First-principles data

Ni5Fe7 [Cmmm], fluorine in an interstitial position (F_i) by r2SCAN => F–host binding energy for a single guest atom 0.02 eV, excess volume of the cell with one added F atom over the pristine cell 12.7 Å^3, F-induced change in net cell magnetic moment (one atom added) 0.70 Bohr magnetons
ordered Sr0.25Ca0.75O [R-3m] by HSE06 => total magnetic moment per atom 0.00 μ_B/atom
BiGeTe3 [P-31m] by HSE06 => calculated min. direct gap 1.19 eV, calculated Eg (with SOC) 0.50 eV, ρ_calc 6.04 g cm⁻³, ΔE vs. competing phases -30 meV/atom
V3CAs (0 1 0) surface [Cmcm] by r2SCAN => surface energy σ 1.67 J m⁻²